First-principles data

HISS predicts that interstitial O near the interface of amorphous HfO2 on amorphous InGaZn4O7 (0.3 Å into the amorphous HfO2 from interface 2, bonded to 1 O at charge +2, bonded to 1 Hf + 1 In + 1 Zn at charge -2) (remark: one site in one model; a metastable level in HSE06; includes a wider rearrangement of the stack; not converged with the cell's size; the same calculation in HSE06 missed its lab check) has a thermodynamic transition level ε(-1/-2) relative to the valence band maximum of amorphous InGaZn4O7 of 2.18 eV. TASK gives Zn_Al near the a-Al2O3/a-InGaZn4O7 interface (5.1 Å into the amorphous Al2O3 from interface 2, at a site bonded to 5 O) (remark: one site in one model; a metastable level in HSE06; includes a wider rearrangement of the stack; involves a charge at which the stack's own anions bond to each other; not converged with the cell's size; the same calculation in HSE06 missed its lab check) a thermodynamic transition level ε(+1/0) relative to the valence band maximum of amorphous InGaZn4O7 of 1.00 eV.